| Formula | Space group | Functional | Result |
|---|---|---|---|
| MnCoGe2 | Pmn21 | r²SCAN | E_f -0.06 eV per atom |
| iridium monoboride | I4_1md, #109 | r²SCAN | modulus of rigidity (G) 74 GPa; Young's modulus (Y) 208 GPa |